Computed values

| Compound | Space group | System | experiment | Functional | Remark | Result |
|---|---|---|---|---|---|---|
| indium gallium nitride (In2GaN3) | P3m1, no. 156 | - | - | HSE06 | - | calculated direct band gap 1.017 eV |
| wurtzite ZnO | P63mc | - | bulk modulus = 144 GPa (wurtzite, single crystal, average computed from measured stiffnesses) | LDA | - | B_0 162 GPa |
| t-Te | - | - | - | PET-MAD-S 1.6+D3(BJ) (machine-learned potential) | - | frequency of the lowest Γ-point optical mode (negative values denote imaginary frequencies) 86.62 cm⁻¹ |
| MgAl3 | Cmmm | +1.5% biaxial strain in the (001) plane | - | r2SCAN | doubtful | strain-induced change in total energy 1.820 meV per atom |
| niobium tungsten selenide (NbW3Se8) | Pmm2, no. 25 | - | - | r2SCAN+rVV10 | - | V/N 21.1 A^3/atom |
| ordered Al0.5In0.5N | Pm, no. 6 | Pm atomic arrangement with 56% mixed pairs | - | SCAN | doubtful: it includes the strain energy of another functional's geometry | relative energy vs. the Pm ordering with 44% heteroatomic pairs -10.10 meV per atom |
| In2Ga | P-62m | - | - | LDA | - | V/N 22.4 A^3/atom |
| Sn2Ge2Se3Te | Pm, no. 6 | uniaxial [010] strain of -0.8% | - | rev-vdW-DF2 | doubtful: the gap is so narrow that the bands may be inverted | hole effective mass (harmonic mean over directions) 0.230 m_e |
| SnSClI | Cm | on the lattice of SnSeClI | - | PBE+D3(BJ) | - | near-Fermi-level density of states (DOS, window half-width ≈ 0.4 eV) 0.215 states/eV per atom |
| ZnSiO3 | C2/m, no. 12 | - | ZnSiO3 (phase not stated): formation enthalpy = -1260 kJ/mol (298 K) | MACE-MPA-0+D3(BJ) (machine-learned potential) | - | formation energy per atom -2.21 eV/atom |
| tantalum tungsten molybdenum carbide (TaW2Mo2C5) | P3m1, no. 156 | pressurized to 1.5 GPa | - | PW91 | - | calculated energy gap 0.00 eV |
| indium gallium aluminum phosphide (In2Ga3AlP6) | P3m1, no. 156 | - | - | WC | - | calculated direct band gap 0.778 eV |
| Pb2SnSe2Te | I4mm, no. 107 | uniaxial [100] strain of -2.25% | - | PBE | doubtful: so small a gap may close between the k-points | calculated energy gap 0.02 eV |
| indium gallium phosphide (InGa2P3) | P3m1, no. 156 | (0001) in-plane biaxial strain of +1% | - | PBEsol | doubtful | mean high-frequency relative permittivity 11.36; n_∞ (orientational average) 3.370 |
| zinc indium aluminum oxide (Zn3InAlO6) | R3m, no. 160 | pressurized to 6 GPa | - | PBEsol | - | a 3.253 angstrom; c 41.25 angstrom; crystallographic density D_x 5.719 g/cm3; average nearest-neighbor distance 1.951 angstrom; distance from indium to the closest atom in its first coordination shell 1.917 angstrom; maximum first-shell In–neighbour separation r_max 1.917 angstrom |
| Ge2Bi2Te5 | Cm, no. 8 | (100) in-plane biaxial strain of +1% | - | PBE | - | electron effective mass 0.17 m_e |
| ordered Si0.5Ge0.5 | P-6m2, no. 187 | uniaxial [11-20] strain of +0.8% | - | GFN1-xTB (tight binding) | - | V/N 23.1 A^3/atom |
| In2Al2BAs5 | Cm, no. 8 | (001) in-plane biaxial strain of -3% | - | PET-OMat-S+D3(BJ) (machine-learned potential) | - | V/N 21.9 A^3/atom |
| SnSi2 | C2/m | +1% uniaxial strain along [001] | - | PBEsol | - | maximum first-shell Sn–neighbour separation r_max 2.764 angstrom; ⟨ε_⊥⟩ -0.282 % |
| ordered InAs0.5Sb0.5 | P3m1, no. 156 | - | - | PBEsol | - | B_0 48 GPa |
| antiperovskite Mn3ZnC | Pm-3m | spins ferromagnetic | - | AM05 | - | V/N 11.1 A^3/atom |
| K4Sb3 | Cmcm | - | - | PBE | - | near-Fermi-level density of states (DOS, window half-width ≈ 0.4 eV) 0.338 states/eV per atom |
| sodium vanadium aluminum oxide (Na2VAlO4) | C2/m, no. 12 | ISPIN = 1 | - | r2SCAN | - | near-Fermi-level density of states (DOS, window half-width ≈ 0.4 eV) 0.569 states/eV per atom |
| TiSiS4 | P-4m2, no. 115 | - | - | r2SCAN+rVV10 | - | hole effective mass (harmonic mean over directions) 1.081 m_e; Hill-averaged shear modulus G_H 17.57 GPa; aggregate Young's modulus Y (VRH) 44.32 GPa; elastic constant C11 129.2 GPa; elastic constant C12 -0.83 GPa |
| intermetallic CoCu | R-3m, no. 166 | - | - | EAM (force field) | - | Debye temperature from elastic wave velocities 387.3 K |
| YAgOS | I-4m2, no. 119 | pressurized to 6 GPa | - | PBE | - | a 5.135 angstrom; c 10.41 angstrom; crystallographic density D_x 5.923 g/cm3; average nearest-neighbor distance 2.451 angstrom; distance from sulfur to the closest atom in its first coordination shell 2.568 angstrom; maximum first-shell S–neighbour separation r_max 2.628 angstrom |
| lutetium aluminum oxide (LuAlO3) | I4/mcm, no. 140 | - | - | HSE06@PBE | - | calculated energy gap 5.93 eV |
| Zr3Si3N8 | P-6, no. 174 | - | - | PBEsol | - | a 8.330 angstrom; c 3.146 angstrom; crystallographic density D_x 4.128 g/cm3; average nearest-neighbor distance 1.832 angstrom |
| MgZnO2 | P3m1 | +1.2% uniaxial strain along [0001] | - | LDA | - | V/N 11.4 A^3/atom |
| In2AlSb3 | C222 | - | - | PBEsol | - | V/N 32.7 A^3/atom |
| bismuth arsenide (BiAs) | R3m, no. 160 | - | - | PET-OMat-S (machine-learned potential) | without LO-TO splitting | ω_max(Γ) 137 cm⁻¹ |
| Cs2BrCl | P4/mmm | - | - | PBE | - | formation energy per atom -1.96 eV/atom |